HfS12Sn2Ti2Zr (P1, No. 1) by HSE06+D3(BJ) => computed band gap Eg 1.26 eV
HfTi2Si2 (P4/mbm), (101) surface, 9.0 Å film by r²SCAN => computed band gap Eg 0.00 eV